Task: estimate the HSE06 result for MgTaPd6 in P4/mmm.
Answer: density of states within about 0.2 eV of the Fermi level 0.216 states/eV per atom

Q: What does HSE06 give for LuIr3B2 in P6/mmm?
A: The density of states within about 0.2 eV of the Fermi level is 0.194 states/eV per atom.

Q: What does r²SCAN+SOC give for Zr5Hg in P4/mmm?
A: The density of states within about 0.2 eV of the Fermi level is 1.140 states/eV per atom.

Q: What does HISS+SOC give for ZrV2C in Cmcm?
A: The density of states within about 0.2 eV of the Fermi level is 0.474 states/eV per atom.

Task: estimate the HSEsol result for Au7Ga in Fm-3m.
Answer: density of states within about 0.2 eV of the Fermi level 0.232 states/eV per atom

Q: What does r²SCAN+D3(BJ) give for Pt4NbV3 in I4/mmm?
A: The density of states within about 0.2 eV of the Fermi level is 0.596 states/eV per atom.

Q: What does HSE06 give for B2 CoGa (at 9 GPa)?
A: The density of states within about 0.2 eV of the Fermi level is 0.259 states/eV per atom and the mean Fermi velocity is 6.242 10⁵ m/s.

Q: What does HSE06 give for Pt3Ag in P-6m2?
A: The density of states within about 0.2 eV of the Fermi level is 0.732 states/eV per atom and the mean Fermi velocity is 6.318 10⁵ m/s.

Task: estimate the TASK result for WCu5 in R32 (on the lattice of WPt5) (remark: doubtful: the cells may be in different spin or electronic states, so their differences needn't come from the stated change).
Answer: density of states within about 0.2 eV of the Fermi level 0.559 states/eV per atom

Q: What does r2SCAN give for InSn in P4/mmm (at 2 GPa)?
A: The density of states within about 0.2 eV of the Fermi level is 0.472 states/eV per atom and the mean Fermi velocity is 12.34 10⁵ m/s.

Task: estimate the r²SCAN+SOC result for Zr5Ru in Cmmm.
Answer: density of states within about 0.2 eV of the Fermi level 0.977 states/eV per atom

Q: What does PBEsol give for TiHfSb in I4/mmm?
A: The density of states within about 0.2 eV of the Fermi level is 0.980 states/eV per atom, the shear modulus (Hill average) is 30.05 GPa, the Young's modulus (Hill average) is 82.83 GPa, the elastic constant C11 is 138.5 GPa, the elastic constant C12 is 100.9 GPa and the elastic constant C13 is 83.72 GPa.